r²SCAN gives orthorhombic YCoAl₂ (Cmcm, orthorhombic) (r2SCAN-optimized geometry with lattice parameters a < c < b) a ballistic conductance per area (across the (111) plane) of 0.613 ×10¹⁵ S/m².
GGA-PBEsol predicts that tetragonal LaNi₂Si₂ (I4/mmm, tetragonal) (r2SCAN-relaxed structure) has a ballistic conductance per area (across the (001) plane) of 0.657 ×10¹⁵ S/m², a ballistic conductance per area (across the (100) plane) of 0.632 ×10¹⁵ S/m², a ballistic conductance per area (across the (110) plane) of 0.603 ×10¹⁵ S/m², a ballistic conductance per area (across the (101) plane) of 0.672 ×10¹⁵ S/m² and a ballistic conductance per area (across the (111) plane) of 0.633 ×10¹⁵ S/m².
r²SCAN+SOC predicts that tetragonal In₅Bi₃ (I4/mcm, tetragonal) (r2SCAN-relaxed structure) (remark: without dispersion, so weakly bound layers or chains may lie too far apart) has a ballistic conductance per area (across the (001) plane) of 0.213 ×10¹⁵ S/m², a ballistic conductance per area (across the (100) plane) of 0.254 ×10¹⁵ S/m², a ballistic conductance per area (across the (110) plane) of 0.258 ×10¹⁵ S/m², a ballistic conductance per area (across the (101) plane) of 0.246 ×10¹⁵ S/m² and a ballistic conductance per area (across the (111) plane) of 0.251 ×10¹⁵ S/m².
r²SCAN predicts that orthorhombic LaRe₂Si₂ (Imma, orthorhombic) (r2SCAN-relaxed structure, a < b < c) has a ballistic conductance per area (across the (001) plane) of 0.0983 ×10¹⁵ S/m², a ballistic conductance per area (across the (100) plane) of 0.289 ×10¹⁵ S/m², a ballistic conductance per area (across the (010) plane) of 0.253 ×10¹⁵ S/m², a ballistic conductance per area (across the (110) plane) of 0.275 ×10¹⁵ S/m², a ballistic conductance per area (across the (101) plane) of 0.287 ×10¹⁵ S/m² and a ballistic conductance per area (across the (011) plane) of 0.249 ×10¹⁵ S/m².
r²SCAN predicts that hexagonal YNi₃Ga₂ (P6/mmm, hexagonal) (r2SCAN-relaxed structure) has a ballistic conductance per area (across the (0001) plane) of 0.839 ×10¹⁵ S/m², a ballistic conductance per area (across the (10-10) plane) of 0.261 ×10¹⁵ S/m², a ballistic conductance per area (across the (11-20) plane) of 0.257 ×10¹⁵ S/m² and a ballistic conductance per area (across the (10-11) plane) of 0.759 ×10¹⁵ S/m².
r²SCAN+SOC gives hexagonal Ba₂NiSi₃ (P-62m, hexagonal) (r2SCAN-relaxed structure) a ballistic conductance per area (across the (0001) plane) of 0.413 ×10¹⁵ S/m², a ballistic conductance per area (across the (10-10) plane) of 0.119 ×10¹⁵ S/m², a ballistic conductance per area (across the (11-20) plane) of 0.120 ×10¹⁵ S/m² and a ballistic conductance per area (across the (10-11) plane) of 0.389 ×10¹⁵ S/m².
GGA-PBEsol predicts that cubic RhSn (P2₁3, cubic) (r2SCAN-relaxed structure) has a ballistic conductance per area (across the (001) plane) of 0.160 ×10¹⁵ S/m², a ballistic conductance per area (across the (110) plane) of 0.161 ×10¹⁵ S/m² and a ballistic conductance per area (across the (111) plane) of 0.163 ×10¹⁵ S/m².
LAK predicts that cubic Li₂AgAl (F-43m, cubic) (remark: not checked against measurements) has a ballistic conductance per area (across the (001) plane) of 0.851 ×10¹⁵ S/m², a ballistic conductance per area (across the (110) plane) of 0.830 ×10¹⁵ S/m², a ballistic conductance per area (across the (111) plane) of 0.860 ×10¹⁵ S/m² and a ballistic conductance per area (mean over all planes) of 0.847 ×10¹⁵ S/m².
r²SCAN+SOC predicts that orthorhombic ScRhSi (Pnma, orthorhombic) (relaxed using the r2SCAN functional, b the shortest axis and c the longest) has a ballistic conductance per area (across the (111) plane) of 0.319 ×10¹⁵ S/m².
r²SCAN gives hexagonal Sc₅Ge₃ (P6₃/mcm, hexagonal) (r2SCAN-relaxed structure) a ballistic conductance per area (across the (0001) plane) of 0.233 ×10¹⁵ S/m², a ballistic conductance per area (across the (10-10) plane) of 0.191 ×10¹⁵ S/m², a ballistic conductance per area (across the (11-20) plane) of 0.191 ×10¹⁵ S/m² and a ballistic conductance per area (across the (10-11) plane) of 0.225 ×10¹⁵ S/m².
GGA-PBEsol gives Lu2Pd2In (P4/mbm) (r2SCAN structure) a ballistic conductance per area (across the (001) plane) of 0.419 ×10¹⁵ S/m², a ballistic conductance per area (across the (100) plane) of 0.363 ×10¹⁵ S/m², a ballistic conductance per area (across the (110) plane) of 0.349 ×10¹⁵ S/m², a ballistic conductance per area (across the (101) plane) of 0.453 ×10¹⁵ S/m² and a ballistic conductance per area (across the (111) plane) of 0.454 ×10¹⁵ S/m².
r²SCAN gives hexagonal YMgZn (P-62m, hexagonal) (r2SCAN-relaxed structure) a ballistic conductance per area (across the (0001) plane) of 0.623 ×10¹⁵ S/m², a ballistic conductance per area (across the (10-10) plane) of 0.316 ×10¹⁵ S/m², a ballistic conductance per area (across the (11-20) plane) of 0.318 ×10¹⁵ S/m² and a ballistic conductance per area (across the (10-11) plane) of 0.580 ×10¹⁵ S/m².
TASK predicts that hcp Re (remark: not checked against measurements; the lattice has imaginary phonons at 295 K in one or more functionals) has a ballistic conductance per area (across the (0001) plane) of 1.51 ×10¹⁵ S/m², a ballistic conductance per area (across the (10-10) plane) of 1.11 ×10¹⁵ S/m², a ballistic conductance per area (across the (11-20) plane) of 1.11 ×10¹⁵ S/m², a ballistic conductance per area (across the (10-11) plane) of 1.21 ×10¹⁵ S/m² and a ballistic conductance per area (mean over all planes) of 1.24 ×10¹⁵ S/m².
HSE predicts that BaAl2Si2 (Pnma) (r2SCAN structure, axes b < a < c) (remark: its Fermi surface is small, so slight doping could change this greatly) has a ballistic conductance per area (across the (001) plane) of 0.0133 ×10¹⁵ S/m², a ballistic conductance per area (across the (100) plane) of 0.0212 ×10¹⁵ S/m², a ballistic conductance per area (across the (010) plane) of 0.0352 ×10¹⁵ S/m², a ballistic conductance per area (across the (110) plane) of 0.0336 ×10¹⁵ S/m², a ballistic conductance per area (across the (101) plane) of 0.0188 ×10¹⁵ S/m² and a ballistic conductance per area (across the (011) plane) of 0.0333 ×10¹⁵ S/m².
TASK predicts that orthorhombic ScGe₂ (Cmcm, orthorhombic) (remark: not checked against measurements) has a ballistic conductance per area (across the (111) plane) of 0.622 ×10¹⁵ S/m² and a ballistic conductance per area (mean over all planes) of 0.583 ×10¹⁵ S/m².
r²SCAN+SOC predicts that MnP-type PdSi (Pnma) (remark: not checked against measurements) has a ballistic conductance per area (across the (111) plane) of 0.545 ×10¹⁵ S/m² and a ballistic conductance per area (mean over all planes) of 0.540 ×10¹⁵ S/m².